DFT results

## SnAg2Se3 in Imm2, No. 44, silver self-interstitial (Ag(i))
hybrid DFT (HSE06) results
transition level above valence band (+1/0): 0.05 eV
transition level below conduction band (+1/0): 0.06 eV

## Hf0.125Ti0.875O2 in Pbca, No. 61, statistically disordered mixed crystal
DFT (r2SCAN) results
volume: 11.0 Å³ per atom

## VMgO2 in R-3m, No. 166, (10-14) surface, outermost layer VMgO2, subsurface VMgO2, from the bulk band edges
hybrid DFT (HSE06) results
electron affinity: -0.50 eV

## Ti2In2O7 in C2/m, No. 12, (010) surface, outermost layer In, subsurface 2 O
DFT (r2SCAN) results
outer atoms move out from slab middle (In): -0.22 Å

## Ta7BiO19 in P-6c2, No. 188, neodymium replacing bismuth (Nd(Bi)), in the growth regime where the defect forms most readily
r2SCAN with HSE06 band edges results
remark: further charges may be stable
formation energy with Fermi level in mid gap: 0.03 eV

## LaV3O9 in P21/m, interstitial La, in the growth that favours it most
r2SCAN with HSE06 band edges results
remark: further charges may be stable
formation energy with Fermi level in mid gap: 2.43 eV

## C, zinc interstitial migration, diamond-cubic, q=+2
RPA+ on HSE06's orbitals results
migration barrier (in all three dimensions): 0.92 eV

## BeCN2 in I-4m2, No. 119, interstitial hydrogen (H(i))
r2SCAN with HSE06 band edges results
zero phonon line (electron capture at charge 0): 2.59 eV
relaxation energy (electron capture at charge 0): 0.72 eV
mean phonon energy (electron capture at charge 0): 114 meV
lower bound on the Huang Rhys factor (electron capture at charge 0): 6.3
classical barrier to nonradiative capture (electron capture at charge 0): 1.22 eV
emission peak if radiative (electron capture at charge 0): 1.87 eV

## PdRb3H5 in P4/mbm, No. 127, vacancy on the hydrogen sublattice (V(H)), on the 2b lattice site at 0, 0, 0.5
DD-RSH-CAM results
remark: further charges may be stable
transition level above valence band (+1/0): 3.57 eV
transition level below conduction band (+1/0): 1.79 eV
transition level above valence band (0/-1): 4.59 eV
transition level below conduction band (0/-1): 0.77 eV

## Fe0.5Au0.5 in Im-3m, No. 229, statistically disordered mixed crystal
DFT (r2SCAN) results
remark: The cell didn't keep the structure that is given, since it was strained by 21%, so its values are those of a distorted form
mean lengths of the given structures bonds (Au–Au): 2.85 Å
mean lengths of the given structures bonds (Au–Fe): 2.79 Å
mean lengths of the given structures bonds (Fe–Fe): 2.72 Å

## Cu2SrGeS4 in P3_221, No. 154, fluorine replacing sulfur (F(S)), 6c site (0.04, 0.53, 0.95), most favorable growth conditions for this defect
r2SCAN with HSE06 band edges results
formation energy with Fermi level at valence band top (charge +1): 0.90 eV
formation energy with Fermi level at valence band top (charge 0): 2.47 eV
formation energy with Fermi level at valence band top (charge -1): 3.02 eV

## ordered Sn0.75Ge0.25 in P-4m2, No. 115, (101) surface, outermost layer half a plane of Sn, subsurface Sn and SnGe
DFT (r2SCAN) results
work function: 4.09 eV